We ran HSE06 hybrid DFT on substitutional Ta on the vanadium site in Mo1 N2 V1 (space group P$\bar{6}$m2) (site fraction 1/9) and found that its density of electronic states g(E) within roughly 0.4 eV on either side of the Fermi level is 0.375 states/eV per atom. When a neutral La vacancy (site 1 of 5) in Al1 La14 Y1 (space group P4/mmm) (simulation box of 32 atoms) is calculated with DFT (PBEsol), the density of electronic states g(E) within roughly 0.4 eV on either side of the Fermi level is 1.444 states/eV per atom. When Ir3 Ru1 Si2 (space group Pmc2$_{1}$) is calculated with TM, the density of electronic states g(E) within roughly 0.4 eV on either side of the Fermi level is 0.518 states/eV per atom. When the (100) surface of Ca3 Ga1 Mg2 (space group Cmmm) (film thickness 8.0 Å) is calculated with DFT (PBEsol), the E$_{surf}$ is 0.69 J m⁻². When the (110) surface of Ca1 In4 Zn1 (space group Cmcm) (film thickness 13.0 Å) is calculated with SOGGA (remark: doubtful), the density of electronic states g(E) within roughly 0.2 eV on either side of the Fermi level is 0.402 states/eV per atom. We ran vdW-DF-cx on Cs1 O8 S2 V1 (space group P$\bar{3}$) and found that its largest local magnetic moment (spin contribution) is 1.848 μ_B. We ran HSEsol on Au3 Ga1 In1 Sn1 (space group P2$_{1}$/m) and found that its density of electronic states g(E) within roughly 0.4 eV on either side of the Fermi level is 0.293 states/eV per atom. We ran PET-MAD-S 1.6 (machine-learned potential) on Ge3 Pb1 Te12 (space group I4/mmm) and found that its bulk elastic modulus is 47 GPa. We ran r2SCAN meta-GGA on a (010) film of TiSiO4 (about 9 Å thick (on the ordered crystal's own axes), with Se for the outermost O) and found that its magnetization M is 0.07 μB/atom. When a (110)-oriented film of Ag1 Mg2 Y1 (thickness ~7 Å, Cd replacing the outermost Mg atoms) is calculated with DFT (PBEsol), the electron work function is 3.69 eV. We ran HISS on the (11$\bar{2}$0) surface of As3 Cd2 K1 Mg2 (space group R$\bar{3}$m) (film thickness 11.0 Å) and found that its calculated minimum direct band gap is 1.502 eV. When the (110) surface of TaTe2Br2 (space group C2/m) (11.1 Å film) is calculated with DFT (PBEsol), the electron work function is 5.00 eV. We ran rSCAN on P substituting for S (site 1 of 2) in KS (space group P-62m) (1 in 18) and found that its net spin magnetisation per cell is 1 μ_B and its largest local magnetic moment (spin contribution) is 0.241 μ_B. We ran HSE12s on the (100) surface of Pd7Cu5 (space group C2/m) (3.6 Å film) (remark: doubtful: it includes the strain energy of another functional's geometry) and found that its E$_{surf}$ is 1.47 J m⁻². When substitutional As on the Si site in Ag3 Si1 Te4 (space group I$\bar{4}$2m) (site fraction 1/5) is calculated with DFT-LDA, the density of electronic states g(E) within roughly 0.4 eV on either side of the Fermi level is 0.499 states/eV per atom. We ran r²SCAN+D3(BJ) on the (11$\bar{2}$0) surface of C2 In1 Si1 Zr4 (space group P$\bar{6}$m2) (film thickness 5.0 Å) and found that its E$_{surf}$ is 2.30 J m⁻². We ran SCAN+rVV10 on the (010) surface of In1 Nb1 O4 (space group P2/c) (film thickness 11.6 Å) and found that its electron affinity χ is 3.57 eV. We ran HSE06+D3(BJ) on a neutral Sb interstitial in Bi5 Sb1 Te9 (space group P3m1) (45-atom supercell, referenced to the pure elements) (remark: doubtful: it includes the strain energy of another functional's geometry) and found that its formation enthalpy is 2.12 eV. We ran DFT (PBEsol) on substitutional Co on the Ru site in Cu2 Ru1 Ta1 (space group I4/mmm) (site fraction 1/9) and found that its density of electronic states g(E) within roughly 0.4 eV on either side of the Fermi level is 0.379 states/eV per atom. When a neutral C vacancy (site 3 of 6) in C3 Nb1 Ta1 Ti1 (space group P3m1) (simulation box of 48 atoms) is calculated with DFT (PBEsol), the density of electronic states g(E) within roughly 0.4 eV on either side of the Fermi level is 0.326 states/eV per atom. We ran r2SCAN meta-GGA on the (010) surface of B2 Gd1 Ru2 (space group Fddd) (film thickness 8.9 Å) and found that its electron work function is 4.06 eV. When the (111) surface of PtO2 (space group Pa-3) (8.5 Å film) is calculated with r2SCAN meta-GGA, the mean nearest-neighbor separation is 1.995 Å, the slab thickness between the outermost nuclei is 7.680 Å and the minimum atomic pair distance r$_{min}$ is 1.957 Å. When Co2 Mg1 V1 (space group P4/mmm) is calculated with r²SCAN+rVV10 (remark: doubtful: it includes the strain energy of another functional's geometry), the ΔE$_{f}$ is -0.04 eV/atom. When substitutional Te on the I site (site 1 of 2) in I6 Na2 Sn1 Sr1 (space group R3) (site fraction 1/18) is calculated with r2SCAN meta-GGA, the net spin magnetisation per cell is 1 μ_B and the largest local magnetic moment (spin contribution) is 0.287 μ_B.